First-principles data

single Ag-for-Sc substitution in the terminating Sc plane of ScSi(010), axes c < a < b by rev-vdW-DF2 -> Ag height above the topmost atoms of the clean surface -0.14 Å, deviation of the silver atom from the regular lattice position 0.14 Å, r(Ag–nearest Si) 2.73 Å, r(Ag–nearest Sc) 3.09 Å, QTAIM charge of Ag -0.19 e, greatest distance moved by a host atom 0.04 Å
RuAl(110) slab with one Ag atom substituted at the Ru site 2.1 Å below its Al/Ru-terminated surface by rev-vdW-DF2 -> Ag height above the topmost atoms of the clean surface -2.10 Å, deviation of the silver atom from the regular lattice position 0.01 Å, r(Ag–nearest Al) 2.66 Å, r(Ag–nearest Ru) 2.91 Å, QTAIM charge of Ag -0.91 e, greatest distance moved by a host atom 0.17 Å